{"compound": "reaction of GeH4 with HBr to form GeH3Br and H2 in the gas phase", "method": "ωB97X-D3(BJ)", "Ge–H interatomic distance for the bond that reacts in the first reactant [Å]": 1.53, "Mayer bond order of the reacting Ge-H bond in the first reactant": 0.96, "net charge on the Ge atom in reactant 1 by Hirshfeld partitioning [e]": 0.24, "length of the hydrogen–bromine bond that reacts in the second reactant [Å]": 1.42, "Mayer bond index for the H-Br bond that reacts in the second reactant": 0.99}
{"compound": "transition state in the aqueous oxidation of the Ge-H bond of GeH2(GeH3)-H (a cluster model of germanium) by peracetic acid with HF", "system": "3 further explicit waters, etchant at 1 mol/L, its parts already together, one-step oxidation; at this point: Ge-O forms, H-O forms, Ge-H breaks, O-O breaks and 2 H transfers", "method": "B3LYP-D4/C-PCM", "Ge(central)–H(leaving) bond length [Å]": 1.635, "absolute value of the imaginary frequency [cm-1]": 806, "Ge···O distance for the bond being formed [Å]": 2.977, "∠(incoming group···central atom–leaving group) [deg]": 11}
{"compound": "gas-phase conversion of GeH4 to GeH3SiCl3 via silylation by Si2Cl6 with release of SiHCl3", "method": "ωB97X-D3(BJ)", "Ge–H interatomic distance for the bond that reacts in the first reactant [Å]": 1.53, "Mayer bond order of the reacting Ge-H bond in the first reactant": 0.96, "net charge on the Ge atom in reactant 1 by Hirshfeld partitioning [e]": 0.24, "second-reactant Si-Si bond length for the bond that reacts [Å]": 2.31, "bond order (Mayer) of the second reactant's Si-Si bond involved in the reaction": 0.90, "Hirshfeld stockholder charge on the Si atom where the second reactant reacts [e]": 0.24}
{"compound": "the reactant complex of the gas-phase oxidative addition MoCp2 + GeH4 → MoH(GeH3)Cp2", "system": "triplet", "method": "ωB97X-D3(BJ)", "Ge-H bond length (bond that breaks during the reaction) [Å]": 1.53, "Mayer bond order of the reaction's scissile Ge–H bond": 0.96, "r(Mo–Ge) for the bond made in the reaction [Å]": 4.28, "Mo-Ge MBO (bond formed on reaction)": 0.03, "r(Mo–H) for the bond made in the reaction [Å]": 3.85, "Mo-H MBO (bond formed on reaction)": 0.00}